Crystal	Symmetry	Theory	Magnetic moment per atom [μB per atom]
Sc₂TiC₂Bi₂	R3̄m	r²SCAN+D4	0.00
Fe₅Ge₄	I4/m	r²SCAN	1.14
BaCuBe₁₂	Fm3̄c	r²SCAN	0.00
TiSi2	Cmmm	r²SCAN	0.00